According to r2SCAN molecular dynamics, the recoil ejection of SiF3 from the surface of HF-modified H-Si(110) (originally one H on each top Si, 4.8 HF/nm² added) (SiF3 recoiling as a unit along the outward normal, bound to the surface by 1 Si–Si bond, its Si initially 1.43 Å below the uppermost atom, 1.25 nm² supercell at 0 K) (remark: this method missed its lab check on differences between elements' cohesive energies; a weaker kick sends it skimming sideways, and might free it in the end; the threshold for a recoil of one of its atoms alone could be quite different) has a min. recoil energy required for ejection of 5.75 eV and a ratio of threshold recoil energy to frozen-atom removal energy of 1.82.